First-principles data

r2SCAN run on BaPdGe (P213, cubic), neutral missing Ge atom, at the Ge-rich extreme finished: energy of formation = 2.77 eV
r2SCAN run on ZrPt3Al2 (0001) (P63/mmc, hexagonal), terminated by half a layer of Pt, with Al beneath finished: isotropic part of the surface stress tensor (positive for tension) = 2.0 N/m
r2SCAN with HSE06 band edges run on LuBi3O6 (R-3, rhombohedral), Co dopant on a Lu site, 3a site at (0, 0, 0) (remark: further charges may be stable; Its formation energy is below zero at every Fermi level, so either the crystal takes up this defect in bulk, or a competing phase that would limit it isn't listed) finished: number of unpaired electrons in the +2 charge state = 2, number of unpaired electrons in the +1 charge state = 1, number of unpaired electrons in the 0 charge state = 0.00, number of unpaired electrons in the -1 charge state = 3, number of unpaired electrons in the -2 charge state = 2
r2SCAN+rVV10 with HSE06 band edges run on BiIn2GaS6 (P21/m), In on Bi's site, in the growth that favours it most (remark: further charges may be stable) finished: defect formation energy with E_F halfway between the VBM and CBM = 0.74 eV
r2SCAN with HSE06 band edges run on IrSiS (P21/c), Si vacancy (remark: further charges may be stable) finished: number of unpaired electrons in the +1 charge state = 1, number of unpaired electrons in the -1 charge state = 1
r2SCAN with HSE06 band edges run on 4H-silicon carbide (P63mc, hexagonal), Ta at an interstitial site, under the most favorable growth conditions for the defect finished: defect formation energy ΔH_D,q (q = -1, E_F = E_V) = 14.54 eV
HSE06 run on Y6IrO12 (11-20) (R-3, rhombohedral), Y-terminated, with O beneath, from the bulk band edges finished: valence band maximum below the vacuum level = 4.97 eV
r2SCAN run on Tb6Dy3Tm2Th (C2/m, monoclinic) finished: net non-4f magnetic moment = 0.00 μB per formula unit
r2SCAN with HSE06 band edges run on Sr2ZnSi2O7 (strontium zinc silicate) (P-421m, tetragonal), missing O atom, Wyckoff site 4e at 0.36, 0.86, 0.74, growth conditions giving the lowest defect formation energy (remark: further charges may be stable) finished: defect formation energy ΔH_D,q (q = +2, E_F = E_V) = -3.16 eV, defect formation energy ΔH_D,q (q = +1, E_F = E_V) = -0.42 eV, defect formation energy ΔH_D,q (q = 0, E_F = E_V) = 2.34 eV
HSE06 run on BaPtO3 (barium platinate) (P63mc, hexagonal), (10-10)-oriented surface, Ba-terminated, with O beneath, from the bulk band edges finished: valence band maximum below the vacuum level = 4.63 eV
HSE06 run on NaNO (P21/c, monoclinic), Cl dopant on an O site, Wyck. 4e, frac. coords [0.03, 0.15, 0.86] finished: charge-state transition level (+/0) referenced to the VBM = 1.54 eV, charge-state transition level (+/0) under the CBM = 3.36 eV, charge-state transition level (0/-) referenced to the VBM = 2.94 eV, charge-state transition level (0/-) under the CBM = 1.95 eV
r2SCAN run on CaPtIn (210) (Pnma, orthorhombic), Pt-terminated, with Ca beneath finished: isotropic part of the surface stress tensor (positive for tension) = 1.0 N/m